Hf4Pd [I4/mmm] by r2SCAN meta-GGA -> bulk modulus B0 117 GPa
AuCr₄GaS₈ [F4̄3m] by r2SCAN meta-GGA -> average QTAIM atomic volume of Au 23.5 Å3, average QTAIM atomic volume of Ga 13.1 Å3, average QTAIM atomic volume of Cr 9.7 Å3, average QTAIM atomic volume of S 22.5 Å3
C7H12Cl6N6O6 [C2] by r2SCAN+rVV10 shifted to the HSE06 gap -> direct-transition absorption onset at α = 1 × 10⁴ cm⁻¹ 5.85 eV, theoretical blueshift of the absorption onset from the bandgap 0.40 eV, direct-transition absorption onset at α = 10 × 10⁴ cm⁻¹ 5.91 eV, absorption coefficient at 589 nm from direct transitions 0.00 per μm, ideal solar cell efficiency η (thickness L = 0.5 μm, direct absorption) 0.0 %
LiO₁₀V₄ [P1] by r2SCAN+U -> avg. Bader charge (Li) 0.92 e, avg. Bader charge (V) 2.25 e, avg. Bader charge (O) -0.99 e
AlSn₃Ti₂ [Amm2] by r2SCAN meta-GGA -> L* (CIELAB colour) 77, a* 0.00, CIELAB b* (+ yellow, − blue) 0.00, chroma (C*ab) 0.00
LaNi₂P₂Zr [P3̄m1] by r2SCAN meta-GGA -> lanthanum 5d occupation number per atom 2.3, La 5d-band center vs. EF (occupied states) -2.60 eV, lanthanum 4f occupation number per atom 0.2, La 4f-band center vs. EF (occupied states) -2.13 eV, zirconium 4d occupation number per atom 3.1, Zr 4d-band center vs. EF (occupied states) -2.85 eV
O₆PaPuRb₂ [P4/mmm] by r2SCAN+U -> formation energy from the elements -3.10 eV atom⁻¹
CeCu₂P₂ [P3̄m1] by r2SCAN meta-GGA -> V/N 17.4 Å^3/atom
Cl₁₁KTi₄ [P1] by r2SCAN+U -> formation energy from the elements -1.94 eV atom⁻¹
C₁₁H₁₁N₃ [C2] by r2SCAN+rVV10 -> energy separation between the two highest valence bands 0.01 eV
Al₈Mn₄Sc [I4/mmm] by r2SCAN meta-GGA -> volume dependence of the magnetic moment, ∂ln m/∂ln V 1.60, bulk modulus B 98.2 GPa
Al₂Cu₄Zn₃ [P3̄m1] by r2SCAN meta-GGA -> interband ε2 at 0.5 eV 9.4, interband ε2 at 0.75 eV 6.1, interband ε2 at 1 eV 5.5, interband ε2 at 1.25 eV 4.8, interband ε2 at 1.5 eV 9.6, interband ε2 at 2 eV 32
Ba3Rh4Ge4 [I-43m] by r2SCAN meta-GGA -> barium 5p occupation number per atom 5.9, Ba 5p-band center vs. EF (occupied states) -13.46 eV, rhodium 4d occupation number per atom 8.4, Rh 4d-band center vs. EF (occupied states) -2.48 eV, germanium 4s occupation number per atom 1.6, Ge 4s-band center vs. EF (occupied states) -8.56 eV
AgCLa [C2/m] by r2SCAN meta-GGA -> interband ε2 at 3 eV 6.1, interband ε2 at 5 eV 6.1
Co₅Ni₂Rh₂ [P1̄] by r2SCAN meta-GGA -> Ni-site Vzz -0.86 ×10²¹ V/m², asymmetry parameter η of the Ni EFG tensor 0.36, magnitude of CQ(Ni) 3.35 MHz, highest nuclear quadrupole resonance frequency of nickel 1.71 MHz, Rh-site Vzz 0.72 ×10²¹ V/m², asymmetry parameter η of the Rh EFG tensor 0.15
orthorhombic perovskite F₃NaNi by r2SCAN+U -> pressure derivative of the band gap 5.1 meV/GPa, theoretical change in band gap per unit volumetric strain -0.42 eV, theoretical direct-gap volume deformation potential aV -0.47 eV, volume dependence of the magnetic moment, ∂ln m/∂ln V 0.02, bulk modulus B 82.1 GPa